Simulation summary

formula; space group; case; functional; remark; result
TiNb2Ru3; P4/mmm; Mn substituting for Ti, 1 in 4; OFR2; -; "density of electronic states g(E) within roughly 0.4 eV on either side of the Fermi level 0.948 states/eV per atom; spin polarization near the Fermi level 6.18 %; net magnetic moment of the simulation cell (spin only) 5.312 Bohr magnetons; highest spin moment of any atom 3.825 Bohr magnetons"
spinel VMg2O4; -; Mg-site Ta, on 1 of 8 sublattice sites; HSE06; -; "density of electronic states g(E) within roughly 0.4 eV on either side of the Fermi level 0.081 states/eV per atom; spin polarization near the Fermi level 100 %; net magnetic moment of the simulation cell (spin only) 7 Bohr magnetons; highest spin moment of any atom 1.567 Bohr magnetons"
Li2NiO6I; R3; Co substituting for Ni, 1 in 4; vdW-DF2; -; "density of electronic states g(E) within roughly 0.4 eV on either side of the Fermi level 0.305 states/eV per atom; spin polarization near the Fermi level 58.62 %; net magnetic moment of the simulation cell (spin only) 2.998 Bohr magnetons; highest spin moment of any atom 0.889 Bohr magnetons"
Pt11W3; Pm; -; PBEsol; -; density of electronic states g(E) within roughly 0.4 eV on either side of the Fermi level 0.701 states/eV per atom
CaRuIrSi2; I-4m2; neutral Ir vacancy, 25-atom cell; PBEsol; -; density of electronic states g(E) within roughly 0.4 eV on either side of the Fermi level 0.491 states/eV per atom
SnNb6GeC2; Amm2; -; PBEsol; -; "density of electronic states g(E) within roughly 0.4 eV on either side of the Fermi level 0.505 states/eV per atom; mixing enthalpy with respect to Cmcm Nb3SnC and Cmcm Nb3GeC 9.663 meV/atom"
Zr3GeSi; C2/m; -; HSE06; -; density of electronic states g(E) within roughly 0.4 eV on either side of the Fermi level 0.588 states/eV per atom
La2MgN2; I4/mmm; -; PBEsol; -; density of electronic states g(E) within roughly 0.4 eV on either side of the Fermi level 0.375 states/eV per atom
Ta2Ti3Ge3; P6_3/mcm; -; mBEEF; -; density of electronic states g(E) within roughly 0.4 eV on either side of the Fermi level 0.677 states/eV per atom
Sn2Cd2As3P; Fmm2; -; r2SCAN; -; "density of electronic states g(E) within roughly 0.4 eV on either side of the Fermi level 0.069 states/eV per atom; mixing enthalpy with respect to P-4m2 CdSnAs2 and P-4m2 CdSnP2 2.102 meV/atom"
Zr4Hf16C15N; Cm; -; TM; -; density of electronic states g(E) within roughly 0.4 eV on either side of the Fermi level 0.289 states/eV per atom
NbSiSb; P4/nmm; Sb-site Bi, on 1 of 8 sublattice sites; HSE06; -; density of electronic states g(E) within roughly 0.4 eV on either side of the Fermi level 0.168 states/eV per atom
D019 Mn3Ge; -; Ge-site Cu, on 1 of 6 sublattice sites; r2SCAN; -; "density of electronic states g(E) within roughly 0.4 eV on either side of the Fermi level 0.754 states/eV per atom; spin polarization near the Fermi level -41.80 %; net magnetic moment of the simulation cell (spin only) 64.92 Bohr magnetons; highest spin moment of any atom 3.741 Bohr magnetons"
Sr2AgCu3As4; C222; Au substituting for Cu (4-fold site), 1 in 9; HISS; -; density of electronic states g(E) within roughly 0.4 eV on either side of the Fermi level 0.231 states/eV per atom
Al3Ag5; R3m; -; AM05; doubtful; density of electronic states g(E) within roughly 0.4 eV on either side of the Fermi level 0.284 states/eV per atom
Zn2TiHf7Ge2C4; Cm; pair in the close arrangement; HSE06; -; density of electronic states g(E) within roughly 0.4 eV on either side of the Fermi level 0.317 states/eV per atom
NbNi2; Fd-3m; -; HSE06; -; density of electronic states g(E) within roughly 0.4 eV on either side of the Fermi level 1.143 states/eV per atom
L12 NbRu3; Pm-3m; Hf substituting for Ru, 1 in 24; LDA; -; density of electronic states g(E) within roughly 0.4 eV on either side of the Fermi level 1.081 states/eV per atom
InFe2Ba3O9; P-3m1; Fe-site Al, on 1 of 4 sublattice sites; PBEsol; -; "density of electronic states g(E) within roughly 0.4 eV on either side of the Fermi level 0.333 states/eV per atom; spin polarization near the Fermi level -10.11 %; net magnetic moment of the simulation cell (spin only) 9.465 Bohr magnetons; highest spin moment of any atom 2.351 Bohr magnetons"
Ba3Sr4; I4/mmm; La substituting for Sr (next to 6 Ba and 8 Sr), 1 in 20; HSE06; -; density of electronic states g(E) within roughly 0.4 eV on either side of the Fermi level 1.208 states/eV per atom
Zn2Ru2YC; P4/mmm; neutral H interstitial defect, 24-atom supercell; PBEsol; -; density of electronic states g(E) within roughly 0.4 eV on either side of the Fermi level 0.440 states/eV per atom
ZnPd5; C2/m; -; optB86b-vdW; -; density of electronic states g(E) within roughly 0.4 eV on either side of the Fermi level 1.161 states/eV per atom
Zr4HfC5; C2/m; neutral O interstitial defect, 30-atom supercell; r2SCAN+rVV10; -; density of electronic states g(E) within roughly 0.4 eV on either side of the Fermi level 0.151 states/eV per atom
half-Heusler NiMgSb; -; Mg-site Cd, 25% Cd doping; r2SCAN+SOC; -; density of electronic states g(E) within roughly 0.4 eV on either side of the Fermi level 0.488 states/eV per atom
Co2Cu2In2BiSb; Pm; -; LDA; -; "density of electronic states g(E) within roughly 0.4 eV on either side of the Fermi level 0.565 states/eV per atom; mixing enthalpy with respect to Pmn21 CoCuInBi and Pmn21 CoCuInSb 8.322 meV/atom"
Nb5BGe3; P6_3/mcm; Ge-site Sb, 16.7% Sb doping; r2SCAN-L; -; density of electronic states g(E) within roughly 0.4 eV on either side of the Fermi level 0.542 states/eV per atom
Co4AsSb3; Pmm2; Sb-site Bi (site 2 of 3), on 1 of 12 sublattice sites; HSE06; -; density of electronic states g(E) within roughly 0.4 eV on either side of the Fermi level 0.459 states/eV per atom
Nb4Ta2Si5; C2/c; neutral Nb vacancy (16-fold site), 44-atom supercell; HSE06; -; density of electronic states g(E) within roughly 0.4 eV on either side of the Fermi level 0.363 states/eV per atom
Hf2Nb2S5Te3; Pm; As substituting for Te (site 3 of 3), 1 in 6; HSE06+D3(BJ); -; density of electronic states g(E) within roughly 0.4 eV on either side of the Fermi level 0.326 states/eV per atom
AlIr5; Cmmm; Ir-site Ag (site 1 of 3), on 1 of 30 sublattice sites; HSE06; -; density of electronic states g(E) within roughly 0.4 eV on either side of the Fermi level 0.611 states/eV per atom
Zn2Pd5Mg; I4/mmm; neutral Zn on the Mg site, 32-atom supercell; r2SCAN; -; density of electronic states g(E) within roughly 0.4 eV on either side of the Fermi level 0.245 states/eV per atom
Ir2CaGe2; I4/mmm; neutral Ca vacancy, 25-atom supercell; PBEsol; -; density of electronic states g(E) within roughly 0.4 eV on either side of the Fermi level 0.346 states/eV per atom